DFT results

DFT (r2SCAN) run on tetragonal YGa2Al2 in I4/mmm finished: absorptive part of the interband relative permittivity at 3 eV = 18, absorptive part of the interband relative permittivity at 5 eV = 7.4
DFT (r2SCAN) run on rhombohedral AgBi2IrO6 in R3 finished: absorptive part of the interband relative permittivity at 0.5 eV = 31, absorptive part of the interband relative permittivity at 0.75 eV = 27, absorptive part of the interband relative permittivity at 1 eV = 10, absorptive part of the interband relative permittivity at 1.25 eV = 2.0, absorptive part of the interband relative permittivity at 1.5 eV = 3.3, absorptive part of the interband relative permittivity at 2 eV = 2.9